First-principles data

amorphous InGaZnO4 (cooled at 270 K/ps), Ga atom (bonded to 4 O; 3.25 Å from the defect) at an O vacancy holding two H (charge 0; as two H on metals; the missing O was bonded to 2 In, 1 Ga and 1 Zn; nearest metals Ga at 1.8 Å, In at 2.2 Å, In at 2.3 Å, Zn at 2.3 Å and In at 3.6 Å) | HSE06 on r2SCAN geometries (remark: such values missed their lab check; a learned potential made the glass) | gallium-71 quadrupolar coupling C_Q: 16.9 MHz
wurtzite Al$_{0.67}$Sc$_{0.33}$N alloyed with La at 16.7% of the cation sites, (0001) growth plane, +1% biaxial strain, disorder represented by a single quasi-random Al$_{24}$Sc$_{16}$La$_8$N$_{48}$ supercell | LDA (remark: the same calculation in HSE06 missed its lab check) | calculated E$_{gap}$ (counting any defect levels): 2.08 eV
amorphous Si$_3$N$_4$ film surface with NH$_2$ and NH site densities of 4.3 and 4.3 nm⁻², respectively, reaction N-H* + MoCl5 → N-MoCl4* + HCl at a full inhibitor layer of butylamine (bound by BuNH2 → C4H11N*; 1.7 per nm²), less one molecule per cell,, 1.16 nm² surface unit cell | rev-vdW-DF2//r2SCAN+rVV10 (remark: not checked against measurements; its edge-sharing tetrahedra may be unusually reactive; one patch of a glass that a learned potential made; the separated products may be too high; the slab has a lower form) | ΔE$_r$ for non-interacting reactants going to non-interacting products: -0.73 eV
amorphous SiO$_2$ bearing 4.1 silicon-bound CH$_3$ groups per square nanometer, O atom (bonded to C and Hf, and to Si of the surface) of intact adsorbed Hf(OMe)4, at a coverage of 0.69/nm² | PBEsol ΔSCF on r2SCAN+rVV10 geometries (remark: not checked against measurements; one small patch, and a learned potential made the glass) | ΔBE(O 1s) vs. O bonded to C and Hf in Hf(OMe)4(g): 0.82 eV
exchange reaction Ni(CH$_2$CHCH$_2$)$_2$(g) + SiH$_2$Cl$_2$(g) → Ni(CH$_2$CHCH$_2$)Cl(g) + SiH$_2$ClCH$_2$CHCH$_2$(g) | transition-state theory with Eckart tunneling on PW6B95-D3(BJ)//ωB97X-D3(BJ) (remark: not checked against measurements) | log10 rate constant (cm3 molecule-1 s-1, 100 °C, high-P limit): -25.6 | log10 rate constant (cm3 molecule-1 s-1, 200 °C, high-P limit): -23.4 | log10 rate constant (cm3 molecule-1 s-1, 300 °C, high-P limit): -22.0 | log10 rate constant (cm3 molecule-1 s-1, 400 °C, high-P limit): -20.9
CHC on Si-terminated Mo$_5$Si$_3$(110) | rev-vdW-DF2 | nearest-neighbour C_ads–Si_surf distance: 1.82 Å | nearest-neighbour C_ads–Mo_surf distance: 2.25 Å | intra-adsorbate C–C bond length: 1.32 Å | internal C-H bond length of the adsorbate: 1.09 Å
GaN (wurtzite), (0001) film, +1% epitaxial strain | LDA (remark: not checked against measurements) | kt²: 2.2 %
aqueous conversion of [NbO(O2)(OH)3(H2O)]²⁻ (distorted pentagonal bipyramidal, singlet, ligand bound by 2 O) to [Nb(O2)(OH)5]²⁻ (pentagonal bipyramidal, singlet, ligand bound by 2 O), balanced by liquid water; ligand, in any protonation state: peroxide | LC-ωPBE-D3(BJ)/SMD//B3LYP-D4 with no outer waters (remark: not checked against measurements) | change in standard Gibbs free energy at 25 °C: 2.9 kJ/mol
pristine Mo(110), surface Mo atom (bonded to H and 10 Mo, and to S of the adsorbate; 0.1 Å above the adsorbate-free surface's top heavy atom) beside reacted PhSH (split into C6H5S (on Mo) and H (on Mo)), at a coverage of 0.89/nm² | PBEsol ΔSCF on r2SCAN+rVV10 geometries (remark: its lab check passed, but had no case like this; other products may be lower) | Mo 3d5/2 core-electron binding energy (CEBE) from E$_F$ on a scale anchored to one measured line: 227.81 eV | binding energy offset of the molybdenum 3d5/2 photoemission peak from the substrate's own peak: -0.09 eV
unsupported (110) nanosheet comprising 4 cationic layers of m-HfO$_2$ (P21/c), nothing adsorbed on either face | r2SCAN+rVV10 (remark: not checked against measurements) | average Bader charge per cation in cation layer 1 from each surface, both sides averaged: 2.57 e | average Bader charge per cation in cation layer 2 from each surface, both sides averaged: 2.62 e
amorphous multicomponent oxide with In, Ga and Zn cations in a mole ratio of 1:1:2, In atom (bonded to 5 O at 2.07 to 2.19 Å), quenched sample no. 3, free of defects | LAK on r2SCAN geometries (remark: such values missed their lab check, which had only other elements; a learned potential made the glass) | ¹¹⁵In NQCC (C_Q): 262 MHz
tetragonal-phase (P4mm) PbTiO$_3$(001) with SrO-terminated SrRuO$_3$(001) top and bottom contacts shorted together, TiO$_2$-terminated film of 25 cation planes, cubic perovskite SrRuO$_3$ electrodes coherently strained to the film, sharp interfaces, monodomain | TASK on r2SCAN+rVV10 geometries (remark: the same calculation in HSE06 missed its lab check; sensitive to spin; carriers spilled into the film in r2SCAN+rVV10, so barriers and fields reflect a pinned band edge, not the interface) | electron SBH at the interface on the tail side of the polarization vector: 2.02 eV | n-type Schottky barrier with polarisation pointing towards the interface: -0.31 eV | p-type Schottky barrier with polarisation pointing away from the interface: 0.45 eV | p-type Schottky barrier with polarisation pointing towards the interface: 2.78 eV
(3-aminopropyl)triethoxysilane adsorbed on bare α-MoO3(010), adsorbed as the whole molecule, 0.77 per square nanometre | rev-vdW-DF2//r2SCAN+rVV10 (remark: not checked against measurements) | ΔE$_{ads}$ (negative means binding): -0.72 eV
reaction 3 Ir(acac)3(g) + 5/3 Si3H8(g) → Ir3Si5(s) + 9/2 CH3CHCH2(g) + 9 CH2CO(g) + 9/2 C2H4(g) + 9/2 CO2(g) + 20/3 H2(g), acac: acetylacetonate | RPBE//rev-vdW-DF2 (remark: this method missed its lab check, putting depositions too far uphill) | E$_{elec}$(products) − E$_{elec}$(reactants): 3.41 eV | Gibbs free energy change at 200 °C for gaseous reactants and products each at 1 bar: -16.59 eV | Gibbs free energy change at 300 °C for gaseous reactants and products each at 1 bar: -20.31 eV | Gibbs free energy change at 400 °C for gaseous reactants and products each at 1 bar: -24.00 eV
bare W(110) surface, reaction HfCl4 → HfCl3* + Cl* at a full inhibitor layer of acetylacetone (enol) (bound by Hacac → C5H7O2* + ½ H2; 2.7 per nm²), 1.48 nm² supercell, gas pressure 10 Pa | transition-state theory on r2SCAN+rVV10 (remark: not checked against measurements; from a constrained structure, not a true saddle; the product can fall back, so it assumes a further step that takes 1 s; the top may be a constrained point on the way into the layer; with estimated vibrations) | log10 of net reaction events per site per second at 150 °C, disregarding competing reactions: -12.2 | log10 of net reaction events per site per second at 250 °C, disregarding competing reactions: -12.5 | log10 of net reaction events per site per second at 350 °C, disregarding competing reactions: -12.7
Σ17 (223)[1$\bar{1}$0] symmetric tilt grain boundary in diamond-structure carbon | GGA-PBEsol (remark: not checked against measurements; a lower structure may exist; may not be converged) | work of separation: 7.91 J m⁻²
AsIn (F$\bar{4}$3m), γ-line for a rigid shift of 1/6[11$\bar{2}$] on the (111) plane, glide set, ε$_{zz}$ = −3% with z normal to the slip plane, energies as enthalpies at the resulting constant σ$_{zz}$ | PBEsol on r2SCAN geometries (remark: not checked against measurements) | unstable SFE with out-of-plane relaxation only: 1147 mJ/m² | GSFE at full slip (normal relaxation only): 42.6 mJ/m²
a-SiCN:H with 39 at.% H (modeled as Si$_{36}$N$_{22}$C$_{28}$H$_{54}$), one Xe atom, one amorphous cell, at the diffusion path's bottleneck, nearest atom 2.03 Å from its center in the gas-free matrix, minimum penetrant–matrix distance Xe–H 2.32 Å | r2SCAN+rVV10 (remark: not checked against measurements; the glass is a bond-switching model) | permeation barrier (highest point on the lowest-barrier path through the glass, relative to the free gas): 1.52 eV | E$_{TS}$ − E$_{min}$ for diffusion (TS: highest point of the easiest path through the glass, min: lowest-energy site): 1.31 eV | ZPE correction to the activation energy of permeation: 0.01 eV
AlNi (Pm$\bar{3}$m), [010]-oriented step edge on the aluminum-terminated (100) face, unreconstructed single-layer step, vicinal (201) surface, terrace width 5.7 Å, most stable edge termination in PBEsol at mid-range chemical potentials, lowest-coordinated atom 8-fold Al, deficit of 0.5 Al atoms per period relative to bulk plus terraces | RPBE on rescaled PBEsol geometries (remark: such dipoles came out smaller than the few measured ones) | step-edge dipole p$_{step}$ per unit cell along the step (positive if the work function drops): -0.165 D
gas-phase dissociative ionization e⁻ + SeH(NHMe) → SeH⁺ + NHMe + 2 e⁻ | r2SCAN-D4//ωB97X-D3(BJ) (remark: not checked against measurements) | thermochemical threshold at 0 K: 11.83 eV
the aqueous oxidation of the Si-H bond of Si(SiH3)3-H (a cluster model of silicon) by ClO⁻, 3 further explicit waters, etchant at 1 mol/L, multistep oxidation | r2SCAN-D4/SMD//B3LYP-D4 (remark: this method missed its lab check) | Gibbs free energy barrier at 25 °C (largest rise from the reactants or any preceding minimum): 60.0 kJ/mol | log10 of the Eyring rate constant per bond (s⁻¹) at 25 °C and 1 M etchant: 2.3
initially bare Ni(100), after adsorbing 12.5 H per nm², 0.96 nm² cell | rev-vdW-DF2//r2SCAN+rVV10 (remark: its electronic state is in doubt; r2SCAN+rVV10 missed its lab check on level shifts) | E$_{vac}$ − E$_F$: 5.28 eV | change in work function from the unmodified surface: 0.09 eV
amorphous In-Ga-Zn oxide (In:Ga:Zn = 1:1:4), In atom (with a share of the trapped electrons; neighbours O at 2.10, 2.33 and 2.34 Å; nearest metal Zn at 3.21 Å; 2.38 Å from the defect) at interstitial H (charge -1; as a hydroxyl; nearest metals In at 2.4 Å, Zn at 2.5 Å, In at 2.6 Å, Zn at 2.6 Å and Ga at 3.5 Å) | LAK on r2SCAN geometries (remark: such values missed their lab check, which had only other elements; a learned potential made the glass; it may ionize in a larger cell; metals trap two of the electrons, and in HSE06 such forms are almost never as stable as charge +1) | ¹¹⁵In NQCC (C_Q): -312 MHz | EFG asymmetry parameter η: 0.62
Si(110) with one chemisorbed hydrogen atom on every atop site, recoil ejection of SiH from the surface, kick 25° from the outward normal at a random open azimuth to the group SiH as a whole, which has 3 Si-Si bonds to the surface and whose Si lies 1.22 Å below the highest atom, 1.25 nm² cell at 0 K, one trajectory after a recoil of 11.61 eV | r2SCAN molecular dynamics | normal component of the SiH kinetic energy after 66.26 fs: 1.74 eV | normal component of the SiH kinetic energy after 81.82 fs: 1.35 eV | normal component of the SiH kinetic energy after 100.91 fs: 0.92 eV